First-principles data

With LDA, we obtain for Mg2Cd3O5 (Imm2, No. 44) a V/N of 14.0 Å³/atom.
Calculations on Ca2Rh3As (R-3m, No. 166) (+1% biaxial strain parallel to (0001), zero out-of-plane strain) with PET-OMAD-S (machine-learned potential) (remark: without LO-TO splitting) yield a top zone-centre optical mode of 264 cm⁻¹.
Calculations on TiZr2 (I4/mmm, No. 139) with LDA yield a D(E) averaged from about 0.2 eV below to about 0.2 eV above E_F of 1.413 states/eV per atom and a mean Fermi speed of 2.750 10⁵ m/s.
Calculations on AlGaSe5 (I-4, No. 82) with PBEsol yield an isotropic aggregate V_S of 2.201 km/s and a Debye temperature from elastic wave velocities of 250.4 K.
With r²SCAN+D4, we obtain for Ag2H6As2IBr (Pm) (remark: without LO-TO splitting) a top zone-centre optical mode of 2259 cm⁻¹.
Calculations on SrRu2BGe2 (P4/mmm, No. 123) with PET-OMAD-S (machine-learned potential) yield a V/N of 16.2 Å³/atom.
Calculations on CsRbCa2As2 (P4mm, No. 99) with PET-OMat-S (machine-learned potential) yield a VRH shear modulus G of 10.46 GPa, a polycrystalline Young's modulus (Hill) of 26.70 GPa, an elastic modulus C11 of 41.53 GPa, an elastic modulus C12 of 7.46 GPa, an elastic modulus C13 of 12.81 GPa and an elastic modulus C33 of 30.54 GPa.
Calculations on MgSc2HfO6 (R-3) with PET-OMAD-S+D3(BJ) (machine-learned potential) yield a lowest zone-centre optic mode frequency (negative when imaginary) of 129.2 cm⁻¹, an orientation-averaged phonon thermal conductivity at 300 K of 8.628 W/(m K), a κ_L perpendicular to c at 300 K of 10.16 W/(m K), a κ_ph ∥ c at 300 K of 5.563 W/(m K) and a mean phonon thermal conductivity κ_ph at 300 K, excluding phonon-isotope scattering of 8.670 W/(m K).
Calculations on Ge3SSe2 (C2/c, No. 15) with PBEsol (remark: without LO-TO splitting) yield a top zone-centre optical mode of 190 cm⁻¹.
With HSE06, we obtain for W2IrRu (I4/mmm, No. 139) (in the W2IrCo lattice) a computed energy band gap of 0.00 eV.
With PBEsol, we obtain for Sr2AsCl (R-3m, No. 166) an elastic modulus C13 of 19.26 GPa, an elastic modulus C33 of 39.21 GPa, an elastic modulus C44 of 18.88 GPa, a ν (Hill average) of 0.247, a polycrystalline longitudinal elastic wave velocity v_l of 3.776 km/s and an isotropic aggregate V_S of 2.189 km/s.
Calculations on Rb2LiMoF6 (Fm-3m, No. 225) with HISS yield a computed energy band gap of 5.63 eV.
Calculations on K2YBiSe4 (P2/m) with mBEEF (remark: doubtful) yield a hole eff. mass (directional harmonic avg.) of 0.966 m₀.
With GAM, we obtain for TaNbAs4 (Cm) (+1.5% uniaxial strain along [001]) (remark: without LO-TO splitting) a top zone-centre optical mode of 270 cm⁻¹.
With PBEsol, we obtain for RbK2CuSe2 (I4/mmm, No. 139) a ρ_calc of 2.853 g/cm^3, a mean nearest-neighbour distance of 2.794 Å, a unit cell dimension a of 5.323 Å, a unit-cell parameter c of 15.82 Å and a mean bond length between the K site and its 4 nearest neighbours of 3.182 Å.
Calculations on TiNbZn (Imm2, No. 44) with PBEsol yield a V/N of 16.0 Å³/atom.
With PBEsol, we obtain for YFe2P2 (I4/mmm, No. 139) (in the YRu2P2 lattice) a lowest zone-centre optic mode frequency (negative when imaginary) of 115.8 cm⁻¹.
With r²SCANh, we obtain for AgPbTeF (P4/nmm, No. 129) (at 6 gigapascals) a computed energy band gap of 1.46 eV.
With HSE06, we obtain for Ge2Si3 (R3m, No. 160) a computed energy band gap of 1.06 eV.
With r2SCAN, we obtain for BaGa2S2Te2 (Cccm, No. 66) a ρ_calc of 4.460 g/cm^3, a mean nearest-neighbour distance of 2.559 Å, a unit cell dimension a of 6.487 Å, a cell length b of 11.83 Å and a unit-cell parameter c of 11.57 Å.
With r2SCAN, we obtain for Rb2PbSe2O8 (R-3m) a hole eff. mass (directional harmonic avg.) of 2.787 m₀.
Calculations on Mg2Rh3In (Cmmm) with MS0 yield a D(E) averaged from about 0.2 eV below to about 0.2 eV above E_F of 0.352 states/eV per atom.
With r2SCAN, we obtain for MgLuAu2Zn2 (P-3m1) (on the lattice of MgLaAu2Zn2) a D(E) averaged from about 0.2 eV below to about 0.2 eV above E_F of 0.413 states/eV per atom, an unscreened plasma energy averaged over polarisation directions of 6.341 eV, a basal-plane Drude plasma energy ħω_p of 6.646 eV, an ω_p ∥ c of 5.681 eV, a direction-averaged ρλ of 11.25 10⁻¹⁶ Ω m² and a product of resistivity and electron mean free path in the ab plane of 10.36 10⁻¹⁶ Ω m².
With PBEsol, we obtain for Ba2SrCl6 (P-62m, No. 189) (+1.5% shear deformation between [1-100] and [0001]) (remark: without LO-TO splitting) a top zone-centre optical mode of 228 cm⁻¹.